Relaxed structures from a DFT study of an O vacancy near the interface of amorphous Al2O3 on ZnO(11-20)

They can include metastable forms and reference structures, such as a clean host or a free molecule. Learned potentials proposed many of the starting structures, and made any amorphous part.

A periodic cell (Al50O138Zn64, charge +2), relaxed in HSE06:
252
Lattice="11.2082 0 0 0 10.4233 0 0 0 24.4161" pbc="T T T"
O 9.493 1.986 0.439
Zn 7.433 2.539 0.528
O 3.922 7.125 0.493
O 7.569 4.483 0.576
Zn 3.833 5.137 0.607
O 7.533 10.069 0.61
Zn 9.482 10.39 0.571
O 1.868 4.62 0.729
O 9.448 7.262 0.748
Zn 1.922 7.813 0.661
O 1.945 9.73 0.746
O 3.824 2.016 0.848
Zn 7.613 7.979 0.847
Zn 1.972 2.638 0.887
Zn 9.241 5.279 0.895
Zn 3.689 10.416 0.922
Zn 6.647 5.15 2.185
O 0.986 1.946 2.349
O 6.673 2.025 2.292
Zn 10.333 2.581 2.263
O 4.739 4.617 2.264
O 10.384 4.567 2.266
O 6.681 7.152 2.314
Zn 4.807 7.757 2.268
O 4.826 9.748 2.327
O 10.321 9.827 2.251
Zn 1.014 10.363 2.308
Zn 6.658 0.062 2.362
Zn 1.023 5.262 2.432
O 1.088 7.207 2.361
Zn 10.447 7.857 2.377
Zn 4.833 2.657 2.45
O 9.463 1.964 3.886
Zn 7.606 2.617 3.935
O 1.993 4.541 3.949
O 7.584 4.59 3.859
O 3.885 7.175 3.894
O 9.488 7.162 3.933
O 1.984 9.794 3.939
O 7.598 9.757 3.903
Zn 9.458 10.402 3.95
O 3.852 1.941 3.959
Zn 1.977 2.557 3.987
Zn 3.857 5.2 3.952
Zn 9.456 5.183 3.972
Zn 2.023 7.822 3.991
Zn 7.604 7.77 3.968
Zn 3.863 10.376 3.974
O 6.689 1.934 5.529
Zn 10.408 2.554 5.549
O 4.807 4.543 5.535
O 10.415 4.536 5.541
Zn 6.681 5.167 5.533
O 4.822 9.746 5.547
O 10.404 9.752 5.54
O 1.065 1.934 5.586
Zn 4.819 2.562 5.585
Zn 1.079 5.166 5.609
O 1.092 7.146 5.583
O 6.691 7.145 5.575
Zn 4.822 7.768 5.558
Zn 10.426 7.77 5.582
Zn 1.066 10.376 5.591
Zn 6.692 10.371 5.569
O 7.633 4.518 7.123
O 3.898 1.92 7.181
O 9.508 1.905 7.164
Zn 2.03 2.548 7.204
Zn 7.641 2.536 7.165
O 2.024 4.528 7.2
Zn 9.507 5.133 7.215
Zn 3.895 5.153 7.197
O 3.906 7.132 7.174
O 9.512 7.116 7.188
Zn 7.641 7.747 7.213
Zn 2.033 7.752 7.226
O 2.021 9.732 7.175
O 7.639 9.724 7.153
Zn 9.506 10.344 7.221
Zn 3.891 10.36 7.184
O 1.129 1.912 8.829
O 6.737 1.891 8.786
Zn 4.878 2.541 8.783
Zn 10.457 2.503 8.793
O 4.839 4.523 8.804
O 10.451 4.485 8.815
Zn 6.714 5.136 8.76
O 6.731 7.115 8.848
Zn 4.858 7.748 8.801
Zn 10.464 7.727 8.809
O 4.852 9.725 8.764
O 10.446 9.707 8.83
Zn 1.1 10.349 8.818
Zn 6.729 10.329 8.806
Zn 1.111 5.122 8.861
O 1.131 7.107 8.859
O 7.666 4.481 10.327
O 9.56 1.816 10.411
O 3.983 1.932 10.406
Zn 2.115 2.547 10.413
Zn 7.704 2.5 10.384
O 3.966 7.108 10.43
O 9.564 7.061 10.42
O 2.052 9.7 10.388
O 7.686 9.667 10.374
Zn 3.907 10.364 10.373
O 2.047 4.534 10.485
Zn 3.928 5.128 10.453
Zn 9.544 5.068 10.485
Zn 2.097 7.733 10.459
Zn 7.694 7.701 10.47
Zn 9.562 10.242 10.539
O 4.925 9.73 11.93
Zn 10.58 2.374 11.975
Zn 6.818 5.086 12.018
O 1.262 1.796 12.057
O 6.804 1.839 12.07
Zn 4.901 2.503 12.075
O 10.543 4.35 12.075
O 4.912 4.523 12.113
Zn 10.475 7.619 12.076
Zn 4.89 7.735 12.068
Zn 1.205 10.222 12.124
Zn 6.816 10.225 12.085
Zn 1.17 5.116 12.229
O 1.236 7.169 12.244
O 10.529 9.607 12.197
O 6.755 7.073 12.252
O 8.038 4.137 13.134
O 9.252 6.521 13.218
O 8.092 9.278 13.201
O 2.658 9.431 13.23
O 9.333 1.545 13.43
O 3.695 1.612 13.353
Al 7.782 2.46 13.449
O 2.491 4.177 13.388
O 3.77 6.793 13.414
Al 2.138 2.418 13.545
Al 4.153 10.335 13.503
Al 9.688 4.834 13.639
Al 4.019 5.037 13.632
Al 7.886 7.576 13.588
Al 2.306 7.769 13.596
Al 9.624 9.959 13.896
O 0.657 2.853 14.394
O 0.247 5.54 14.363
O 5.543 10.029 14.454
O 11.13 0.279 14.62
Al 10.44 1.966 14.846
O 9.982 8.364 14.819
O 6.831 2.027 14.86
O 4.919 4.199 14.886
O 9.567 3.716 15.061
Al 11.166 7.075 15.143
O 1.383 8.13 15.108
Al 1.325 4.335 15.337
Al 6.814 0.281 15.372
O 7.562 7.377 15.35
O 8.575 10.378 15.533
O 2.79 5.589 15.693
Al 1.02 9.877 15.727
O 2.464 0.352 15.852
O 2.495 3.062 16.014
Al 6.166 3.255 15.97
Al 3.804 4.193 16.31
O 6.867 4.903 16.266
Al 9.019 7.901 16.267
Al 6.356 6.588 16.433
O 5.011 7.744 16.356
O 10.14 1.861 16.607
O 10.319 6.718 16.65
Al 9.976 3.617 16.769
Al 3.162 1.572 16.923
O 0.351 4.42 16.89
O 4.696 2.751 17.028
Al 3.465 6.786 16.979
O 6.361 0.088 17.06
Al 9.465 0.245 17.086
O 11.095 9.797 17.235
O 7.279 2.804 17.396
O 4.544 5.415 17.524
Al 5.031 9.179 17.618
O 1.753 6.836 17.734
O 8.726 8.837 17.718
O 4.022 0.166 17.945
Al 7.427 4.636 17.923
Al 0.203 5.961 17.956
O 7.212 6.607 18.034
O 9.19 4.467 18.141
Al 7.007 1.289 18.203
O 3.848 7.984 18.391
O 2.158 1.624 18.519
O 8.676 0.814 18.628
O 2.792 4.192 18.933
Al 7.588 8.122 18.869
Al 11.115 9.141 18.887
Al 4.531 4.476 19.036
Al 1.336 3.098 19.103
O 10.73 7.415 19.132
Al 2.348 7.69 19.146
O 6.15 9.126 19.149
Al 2.854 0.157 19.218
O 10.862 2.473 19.333
O 6.307 4.239 19.298
O 0.398 4.83 19.413
O 1.632 9.288 19.357
Al 9.998 4.036 19.699
O 6.313 1.499 19.934
Al 9.689 1.368 20.038
O 10.4 10.092 20.251
O 8.697 2.869 20.431
Al 5.716 10.272 20.432
Al 6.993 3.124 20.484
O 2.224 6.67 20.503
O 8.158 7.783 20.519
Al 9.826 7.062 20.595
Al 2.373 4.827 20.659
O 3.92 10.271 20.698
O 4.25 4.691 20.816
O 9.449 5.342 20.819
O 1.748 3.086 20.895
O 11.016 7.683 21.787
O 6.637 9.669 21.834
O 6.995 4.292 21.922
O 10.17 1.423 22.04
Al 10.882 10.168 21.985
O 1.399 0.235 22.073
Al 5.336 5.038 22.133
Al 1.539 7.052 22.114
Al 7.107 7.829 22.092
Al 1.763 2.007 22.204
O 5.507 6.801 22.16
Al 8.608 5.066 22.343
O 1.804 5.263 22.346
Al 3.132 10.084 22.353
O 2.836 8.23 22.633
O 3.384 1.562 22.706
O 8.57 6.809 22.79
O 10.025 4.358 23.334
Al 10.284 2.544 23.386
Al 4.575 7.884 23.408
O 10.154 9.399 23.424
O 4.669 4.134 23.517
Al 10.184 7.606 23.506
O 0.852 2.811 23.554
O 4.514 9.761 23.563
Al 6.35 10.145 23.598
O 6.176 1.558 23.656
Al 4.601 2.364 23.688
Al 0.818 4.851 23.7
O 6.418 8.242 23.784
O 0.558 6.716 23.903

A periodic cell (Al50O138Zn64), relaxed in HSE06:
252
Lattice="11.2082 0 0 0 10.4233 0 0 0 24.4161" pbc="T T T"
Zn 7.504 2.592 0.404
O 9.521 1.902 0.459
O 3.956 7.173 0.493
Zn 9.543 10.315 0.507
Zn 3.838 5.173 0.602
O 7.556 10.066 0.58
O 7.601 4.523 0.653
Zn 1.993 7.921 0.748
O 3.782 2.079 0.846
Zn 1.862 2.635 0.781
O 1.889 4.635 0.762
O 9.478 7.292 0.806
Zn 7.652 7.956 0.792
O 2.003 9.822 0.803
Zn 3.751 0.068 0.915
Zn 9.322 5.269 0.91
O 6.689 2.061 2.244
Zn 10.316 2.559 2.201
Zn 6.668 5.19 2.199
Zn 4.838 7.798 2.242
Zn 6.713 0.101 2.307
O 4.752 4.66 2.274
O 6.7 7.194 2.318
O 4.864 9.791 2.336
O 10.355 9.839 2.272
Zn 1.027 10.416 2.334
O 1.001 1.986 2.36
Zn 4.849 2.693 2.405
O 10.406 4.55 2.358
O 1.113 7.218 2.421
Zn 10.471 7.871 2.388
Zn 1.032 5.264 2.451
Zn 9.478 0.002 3.933
O 9.474 1.984 3.896
Zn 7.613 2.636 3.883
O 7.589 4.611 3.897
Zn 3.877 5.236 3.942
O 3.913 7.215 3.896
Zn 7.622 7.801 3.948
O 7.613 9.791 3.899
O 3.879 1.977 3.952
Zn 1.996 2.588 3.965
O 2.02 4.571 3.988
Zn 9.465 5.195 3.982
O 9.5 7.181 3.968
Zn 2.045 7.85 4.014
O 2.013 9.824 3.973
Zn 3.892 10.412 3.955
O 6.705 1.965 5.522
Zn 10.42 2.576 5.531
O 4.817 4.575 5.549
Zn 6.691 5.196 5.536
Zn 4.838 7.8 5.548
Zn 6.709 10.403 5.544
O 1.086 1.966 5.597
Zn 4.833 2.591 5.566
O 10.427 4.558 5.578
Zn 1.088 5.187 5.616
O 1.105 7.171 5.616
O 6.705 7.177 5.58
Zn 10.438 7.794 5.586
O 4.837 9.779 5.556
O 10.419 9.78 5.556
Zn 1.08 10.409 5.596
Zn 7.655 2.558 7.147
O 7.639 4.54 7.139
O 3.913 1.947 7.181
O 9.526 1.931 7.178
Zn 2.039 2.568 7.216
O 2.033 4.549 7.223
Zn 3.899 5.177 7.189
Zn 9.513 5.155 7.222
O 9.517 7.14 7.205
O 3.916 7.158 7.177
Zn 2.042 7.779 7.239
Zn 7.648 7.774 7.205
O 2.03 9.761 7.198
O 7.647 9.752 7.153
Zn 3.902 10.387 7.176
Zn 9.516 10.37 7.218
O 6.751 1.911 8.784
Zn 10.47 2.517 8.806
Zn 4.885 2.556 8.783
O 4.841 4.539 8.806
O 10.452 4.5 8.831
Zn 6.714 5.153 8.759
O 6.731 7.133 8.849
Zn 10.468 7.747 8.815
Zn 4.86 7.767 8.799
O 4.856 9.743 8.77
O 10.45 9.727 8.842
Zn 6.735 10.349 8.797
Zn 1.103 10.373 8.829
O 1.146 1.934 8.863
Zn 1.111 5.131 8.869
O 1.131 7.119 8.871
O 7.662 4.485 10.327
O 9.587 1.828 10.44
O 3.986 1.933 10.404
Zn 7.725 2.503 10.381
Zn 3.914 5.134 10.438
O 3.957 7.116 10.427
O 9.558 7.067 10.421
O 2.044 9.711 10.406
O 7.692 9.678 10.369
Zn 3.9 10.37 10.373
Zn 2.113 2.535 10.488
O 2.042 4.53 10.494
Zn 9.539 5.071 10.492
Zn 2.087 7.745 10.469
Zn 7.692 7.71 10.468
Zn 9.57 10.253 10.551
O 4.923 9.725 11.927
O 6.796 1.829 12.049
Zn 10.629 2.363 12.02
Zn 6.803 5.075 12.009
O 1.306 1.785 12.148
Zn 4.888 2.488 12.079
O 10.525 4.342 12.079
O 4.895 4.512 12.093
Zn 10.46 7.607 12.085
Zn 4.872 7.732 12.069
Zn 6.813 10.219 12.074
Zn 1.156 5.086 12.228
O 6.731 7.06 12.239
O 1.22 7.152 12.239
O 10.519 9.591 12.212
Zn 1.198 10.233 12.154
O 8.014 4.119 13.129
O 9.221 6.498 13.203
O 8.071 9.247 13.189
O 2.665 9.402 13.22
O 9.304 1.526 13.421
O 3.728 1.597 13.382
Al 7.761 2.442 13.438
O 2.465 4.169 13.402
O 3.748 6.775 13.409
Al 4.153 10.314 13.506
Al 9.661 4.813 13.645
Al 4.003 5.02 13.602
Al 7.856 7.549 13.586
Al 2.285 7.751 13.589
Al 2.18 2.392 13.762
Al 9.584 9.932 13.911
O 0.21 5.544 14.348
O 0.57 2.865 14.364
O 5.532 9.981 14.462
O 11.087 0.253 14.62
Al 10.391 1.942 14.848
O 6.786 1.999 14.826
O 9.925 8.329 14.842
O 4.916 4.213 14.859
O 9.518 3.7 15.075
O 1.35 8.116 15.092
Al 11.136 7.064 15.157
Al 1.284 4.345 15.292
O 7.511 7.311 15.332
Al 6.783 0.266 15.386
O 8.546 10.386 15.517
O 2.407 0.37 15.742
O 2.743 5.549 15.71
Al 0.978 9.852 15.723
O 2.514 2.987 15.777
Al 6.147 3.214 15.959
Al 3.779 4.152 16.26
O 6.857 4.848 16.262
O 4.971 7.702 16.342
Al 8.961 7.793 16.279
Al 6.301 6.519 16.437
O 10.132 1.822 16.608
O 10.291 6.653 16.645
Al 9.982 3.581 16.775
Al 3.151 1.512 16.868
O 4.641 2.689 16.942
O 0.363 4.38 16.86
Al 3.436 6.739 16.991
O 6.326 0.067 17.068
Al 9.449 0.185 17.081
O 11.084 9.736 17.225
O 7.253 2.74 17.364
O 4.541 5.367 17.479
Al 5.013 9.124 17.623
O 1.723 6.82 17.732
O 8.692 8.791 17.679
O 3.929 0.071 17.858
Al 7.424 4.563 17.915
Al 0.177 5.916 17.981
O 7.201 6.576 18.003
O 9.187 4.42 18.13
Al 7.02 1.246 18.225
O 3.857 7.901 18.409
O 2.157 1.628 18.455
O 8.675 0.731 18.615
O 2.787 4.178 18.918
Al 7.579 8.082 18.871
Al 11.097 9.048 18.884
Al 4.516 4.495 19.045
Al 1.324 3.079 19.134
O 10.684 7.327 19.134
O 6.13 9.093 19.137
Al 2.826 0.154 19.198
O 6.272 4.183 19.249
Al 2.343 7.657 19.156
O 1.628 9.257 19.319
O 10.871 2.394 19.374
O 0.367 4.753 19.38
Al 9.963 3.953 19.725
O 6.281 1.462 19.909
Al 9.677 1.278 20.07
O 10.391 9.978 20.221
O 8.633 2.776 20.287
Al 5.713 10.246 20.437
Al 6.963 3.108 20.5
O 2.198 6.637 20.497
O 8.148 7.733 20.494
Al 9.79 6.952 20.649
Al 2.39 4.81 20.707
O 3.909 10.321 20.659
O 4.243 4.71 20.804
O 1.769 3.07 20.9
O 9.45 5.229 20.867
O 11.034 7.563 21.777
O 6.636 9.645 21.82
O 6.921 4.256 21.872
O 10.084 1.253 21.972
Al 10.857 10.037 21.981
O 1.365 0.213 22.056
Al 5.342 5.037 22.13
Al 7.125 7.755 22.108
Al 1.636 2.012 22.24
O 5.491 6.801 22.154
Al 1.608 7.088 22.151
Al 3.127 10.129 22.337
O 1.898 5.281 22.391
Al 8.74 4.847 22.506
O 2.937 8.286 22.519
O 3.294 1.589 22.736
O 8.5 6.749 22.764
Al 9.974 2.539 23.228
Al 4.587 7.918 23.38
O 10.169 9.243 23.413
O 0.656 2.857 23.501
O 4.65 4.155 23.519
Al 10.244 7.361 23.522
O 6.135 1.564 23.646
O 10.332 5.313 23.601
O 4.521 9.81 23.558
Al 6.361 10.152 23.582
Al 4.564 2.386 23.679
Al 0.873 5.032 23.759
O 6.403 8.251 23.782
O 0.888 6.978 23.91

A periodic cell (Al50O138Zn64, charge +1, net moment 1 μB), relaxed in HSE06:
252
Lattice="11.2082 0 0 0 10.4233 0 0 0 24.4161" pbc="T T T"
O 9.491 1.982 0.422
Zn 7.443 2.544 0.513
O 7.578 4.498 0.512
O 3.922 7.122 0.48
Zn 3.828 5.134 0.608
O 7.534 10.072 0.597
Zn 9.484 10.391 0.575
O 1.864 4.618 0.722
O 9.454 7.266 0.739
Zn 1.931 7.81 0.675
O 1.944 9.729 0.722
O 3.828 2.011 0.837
Zn 1.975 2.637 0.892
Zn 9.242 5.283 0.911
Zn 7.617 7.989 0.851
Zn 3.687 10.413 0.928
Zn 6.655 5.14 2.16
O 10.325 9.818 2.245
O 0.988 1.934 2.345
O 6.681 2.025 2.27
Zn 10.335 2.57 2.264
O 4.747 4.609 2.25
O 10.387 4.555 2.262
O 6.685 7.141 2.302
Zn 4.812 7.747 2.269
O 4.832 9.739 2.319
Zn 1.02 10.354 2.301
Zn 6.663 0.062 2.359
Zn 4.837 2.649 2.448
Zn 1.025 5.25 2.437
O 1.091 7.197 2.357
Zn 10.448 7.85 2.382
O 7.585 4.579 3.84
O 9.463 1.95 3.885
Zn 7.607 2.606 3.926
O 2 4.526 3.949
Zn 3.865 5.186 3.946
O 9.489 7.148 3.933
O 3.888 7.162 3.891
O 7.6 9.744 3.896
O 1.989 9.78 3.933
Zn 9.462 10.388 3.947
O 3.857 1.926 3.954
Zn 1.979 2.542 3.985
Zn 9.459 5.168 3.972
Zn 2.025 7.807 3.992
Zn 7.604 7.756 3.962
Zn 3.869 10.361 3.971
O 6.691 1.921 5.525
Zn 10.408 2.538 5.543
O 4.811 4.53 5.537
O 10.417 4.522 5.546
Zn 6.685 5.152 5.519
O 10.406 9.738 5.543
O 1.067 1.919 5.588
Zn 4.82 2.548 5.578
Zn 1.083 5.15 5.605
O 1.094 7.132 5.587
O 6.692 7.13 5.574
Zn 4.822 7.753 5.555
Zn 10.426 7.755 5.579
O 4.825 9.732 5.55
Zn 1.069 10.361 5.583
Zn 6.696 10.358 5.56
O 7.632 4.508 7.123
O 3.899 1.909 7.184
O 9.507 1.894 7.169
Zn 2.03 2.537 7.197
Zn 7.64 2.526 7.154
O 2.026 4.517 7.208
Zn 3.897 5.142 7.189
Zn 9.508 5.122 7.209
O 3.907 7.121 7.18
O 9.512 7.105 7.194
Zn 2.033 7.741 7.221
Zn 7.64 7.735 7.203
O 2.022 9.722 7.18
O 7.639 9.713 7.156
Zn 3.892 10.349 7.178
Zn 9.507 10.333 7.214
O 1.127 1.905 8.833
O 6.736 1.885 8.787
Zn 4.877 2.536 8.775
Zn 10.456 2.496 8.785
O 4.837 4.518 8.812
O 10.45 4.479 8.823
Zn 6.712 5.129 8.751
Zn 4.857 7.742 8.796
Zn 10.464 7.721 8.804
O 4.85 9.719 8.773
O 10.446 9.7 8.837
Zn 1.099 10.342 8.81
Zn 6.727 10.323 8.796
Zn 1.11 5.117 8.856
O 1.13 7.101 8.867
O 6.729 7.108 8.852
O 7.662 4.481 10.332
O 9.557 1.815 10.414
O 3.981 1.93 10.409
Zn 2.114 2.546 10.403
Zn 7.701 2.499 10.373
Zn 3.924 5.128 10.446
O 3.965 7.109 10.438
O 9.562 7.059 10.427
O 2.048 9.7 10.396
O 7.683 9.664 10.377
Zn 3.904 10.363 10.37
O 2.043 4.533 10.495
Zn 9.541 5.066 10.478
Zn 2.096 7.733 10.454
Zn 7.693 7.698 10.459
Zn 9.56 10.241 10.531
O 4.92 9.735 11.94
Zn 10.575 2.378 11.968
Zn 6.813 5.087 12.013
O 1.255 1.799 12.057
O 6.801 1.841 12.071
Zn 4.897 2.504 12.069
O 10.536 4.352 12.084
O 4.906 4.524 12.119
Zn 10.473 7.621 12.073
Zn 4.888 7.737 12.068
Zn 1.196 10.223 12.119
Zn 6.814 10.227 12.072
Zn 1.164 5.119 12.224
O 10.518 9.608 12.206
O 6.751 7.073 12.26
O 1.231 7.171 12.251
O 8.028 4.143 13.147
O 9.252 6.527 13.233
O 8.076 9.284 13.214
O 2.649 9.438 13.239
O 3.69 1.618 13.358
O 9.327 1.55 13.434
Al 7.775 2.463 13.447
O 2.483 4.182 13.399
O 3.766 6.797 13.423
Al 2.13 2.422 13.536
Al 4.146 10.34 13.506
Al 9.681 4.836 13.643
Al 4.015 5.039 13.632
Al 7.879 7.578 13.591
Al 2.301 7.773 13.598
Al 9.615 9.963 13.898
O 0.657 2.85 14.401
O 0.243 5.54 14.369
O 5.521 10.032 14.476
O 11.12 0.281 14.624
Al 10.435 1.968 14.848
O 9.973 8.371 14.829
O 6.821 2.029 14.857
O 4.911 4.204 14.892
O 9.566 3.717 15.067
Al 11.155 7.077 15.14
O 1.374 8.13 15.111
Al 1.321 4.337 15.34
Al 6.805 0.284 15.374
O 7.553 7.376 15.354
O 8.566 10.387 15.537
O 2.784 5.591 15.703
Al 1.01 9.877 15.729
O 2.45 0.356 15.857
O 2.487 3.067 16.03
Al 6.16 3.255 15.97
Al 3.798 4.196 16.317
O 6.862 4.902 16.267
Al 9.011 7.896 16.271
Al 6.347 6.585 16.437
O 5.004 7.745 16.359
O 10.139 1.861 16.61
O 10.311 6.716 16.65
Al 9.975 3.616 16.775
Al 3.153 1.573 16.926
O 0.347 4.423 16.894
O 4.693 2.752 17.029
Al 3.457 6.787 16.983
O 6.355 0.093 17.064
Al 9.46 0.244 17.088
O 11.087 9.793 17.237
O 7.277 2.803 17.392
O 4.543 5.419 17.526
Al 5.025 9.182 17.618
O 1.744 6.839 17.739
O 8.716 8.837 17.716
O 4.012 0.165 17.942
Al 7.423 4.632 17.924
Al 0.194 5.963 17.961
O 7.206 6.605 18.035
O 9.185 4.468 18.143
Al 7.006 1.291 18.206
O 3.842 7.984 18.393
O 2.153 1.625 18.523
O 8.673 0.813 18.629
O 2.788 4.197 18.931
Al 7.582 8.121 18.87
Al 11.108 9.134 18.889
Al 4.527 4.479 19.038
Al 1.33 3.102 19.105
O 10.715 7.408 19.134
O 6.143 9.125 19.146
Al 2.848 0.157 19.221
Al 2.344 7.69 19.152
O 10.857 2.475 19.33
O 6.302 4.234 19.295
O 0.389 4.83 19.414
O 1.626 9.286 19.352
Al 9.989 4.036 19.706
O 6.307 1.499 19.931
Al 9.689 1.368 20.044
O 10.396 10.089 20.245
O 8.688 2.864 20.421
Al 5.713 10.271 20.434
Al 6.986 3.124 20.49
O 2.218 6.667 20.505
O 8.153 7.783 20.514
Al 9.816 7.055 20.607
Al 2.372 4.827 20.665
O 3.917 10.268 20.691
O 4.248 4.696 20.814
O 9.436 5.335 20.828
O 1.75 3.084 20.89
O 11.017 7.689 21.779
O 6.64 9.669 21.826
O 6.991 4.293 21.916
O 10.172 1.425 22.021
Al 10.885 10.166 21.98
O 1.402 0.234 22.057
Al 5.335 5.039 22.136
O 5.51 6.801 22.15
Al 1.537 7.05 22.124
Al 7.109 7.829 22.093
Al 1.767 2.005 22.202
O 1.801 5.258 22.344
Al 8.602 5.063 22.37
Al 3.133 10.082 22.354
O 2.843 8.231 22.616
O 3.389 1.559 22.691
O 8.578 6.817 22.777
O 10.044 4.356 23.321
Al 10.289 2.541 23.378
Al 4.578 7.885 23.405
O 10.154 9.405 23.414
O 0.856 2.802 23.545
O 4.663 4.131 23.506
Al 10.19 7.613 23.508
O 6.179 1.56 23.629
O 4.518 9.76 23.553
Al 6.352 10.148 23.593
Al 4.603 2.361 23.682
Al 0.811 4.849 23.699
O 6.421 8.241 23.777
O 0.568 6.725 23.887
